Calculated properties

1. PtGeSe(010) on top of InP(110), fit 2: r2SCAN+rVV10 work of separation 0.711 J m-2, smallest cross-interface atomic separation 2.34 Å, interface dipole potential step ΔV 0.905 eV
2. MgSiAs₂(110) on top of Ho₂O₂Se(0001): r2SCAN+rVV10 work of separation 0.752 J m-2, smallest cross-interface atomic separation 1.69 Å, interface dipole potential step ΔV 1.19 eV
3. rhombohedral perovskite-type LaAlO₃(112̄0) covered by TiN(001): r2SCAN+rVV10 (remark: this method failed a lab check: a work of adhesion's change between two substrates) work of separation 1.14 J m-2, W_adh (upper limit 2 × metal surface energy) 1.14 J m-2, Young's contact angle 111 deg
4. CdF₂(110) on top of SnO₂(110), fit 3: r2SCAN+rVV10 work of separation 1.46 J m-2, smallest cross-interface atomic separation 2.03 Å, interface dipole potential step ΔV -2.52 eV
5. CaBr₂(010) on top of K₃AuO(110): r2SCAN+rVV10 work of separation 0.134 J m-2, smallest cross-interface atomic separation 3.36 Å, interface dipole potential step ΔV 0.942 eV
6. Li(110) on top of Bi(0001): r2SCAN+rVV10 work of separation 0.860 J m-2, smallest cross-interface atomic separation 2.73 Å, contact potential difference Φ(film) − Φ(substrate) -0.923 eV
7. Mg(0001) on top of Zr(0001): r2SCAN+rVV10 work of separation 2.26 J m-2, smallest cross-interface atomic separation 2.96 Å, contact potential difference Φ(film) − Φ(substrate) -0.538 eV
8. TiPtSn(110) on top of InP(110): r2SCAN+rVV10 work of separation 2.27 J m-2, smallest cross-interface atomic separation 2.58 Å, interface dipole potential step ΔV 0.465 eV
9. PbBrF(001) on top of AgInTe₂(001): r2SCAN+rVV10 work of separation 0.112 J m-2, smallest cross-interface atomic separation 3.67 Å, interface dipole potential step ΔV -0.0472 eV
10. Ba₃As₂O₈(0001) on top of BaZrO₃(100): r2SCAN+rVV10 work of separation 0.874 J m-2, smallest cross-interface atomic separation 2.23 Å, interface dipole potential step ΔV -1.85 eV
11. RbHoSe₂(101̄4) on top of ferroelectric orthorhombic ZrO₂(210): r2SCAN+rVV10 work of separation 1.06 J m-2, smallest cross-interface atomic separation 2.17 Å, interface dipole potential step ΔV -0.137 eV
12. F-43m InAs(110) on P21/m ZrS3(001), fit 2: r2SCAN+rVV10 work of separation 0.233 J m-2, smallest cross-interface atomic separation 3.35 Å, interface dipole potential step ΔV 0.0408 eV
13. NbP(101) on top of Ag(111): r2SCAN+rVV10 work of separation 2.05 J m-2, smallest cross-interface atomic separation 2.40 Å, contact potential difference Φ(film) − Φ(substrate) -0.162 eV
14. Si₂CN₄(100) on top of Sc₂O₃(100): r2SCAN+rVV10 work of separation 1.79 J m-2, smallest cross-interface atomic separation 1.60 Å, interface dipole potential step ΔV 1.73 eV
15. F-43m SiGe(110) on Ibam SiS2(100), fit 2: r2SCAN+rVV10 work of separation 0.106 J m-2, smallest cross-interface atomic separation 2.51 Å, interface dipole potential step ΔV 0.782 eV
16. P63/mmc PtSb(10-10) on P42/mnm SnO2(100): r2SCAN+rVV10 (remark: this method failed a lab check: work of separation) work of separation 0.537 J m-2
17. Mg(0001) on top of hexagonal NbN(101̄1): r2SCAN+rVV10 work of separation 2.32 J m-2, smallest cross-interface atomic separation 2.42 Å, contact potential difference Φ(film) − Φ(substrate) 0.197 eV
18. BaS(100) on top of MgTe₂(100): r2SCAN+rVV10 work of separation 0.330 J m-2, smallest cross-interface atomic separation 2.91 Å, interface dipole potential step ΔV -1.03 eV
19. InAs(110) on top of LiC(011): r2SCAN+rVV10 work of separation 0.417 J m-2, smallest cross-interface atomic separation 2.36 Å, interface dipole potential step ΔV 1.88 eV
20. V-terminated 211 MAX-type V₂AlC(0001) covered by AgMg(110): r2SCAN+rVV10 work of separation 3.09 J m-2, W_adh (upper limit 2 × metal surface energy) 2.18 J m-2, Young's contact angle 0 deg, interlayer distance at the interface 2.37 Å
21. Th₃N₄(0001) on top of WSe₂(0001), fit 2: r2SCAN+rVV10 work of separation 0.410 J m-2, smallest cross-interface atomic separation 3.21 Å, interface dipole potential step ΔV 0.0584 eV
22. Nb₃Ge(110) on top of CaTiO₃(100): r2SCAN+rVV10 (remark: this method failed a lab check: work of separation) work of separation 2.29 J m-2
23. Ni₂Si(101) on top of RbAgO(110): r2SCAN+rVV10 (remark: this method failed a lab check: work of separation) work of separation 0.862 J m-2
24. NaBr(110) on top of CuGaS₂(101), fit 2: r2SCAN+rVV10 work of separation 0.482 J m-2, smallest cross-interface atomic separation 2.56 Å, interface dipole potential step ΔV -1.71 eV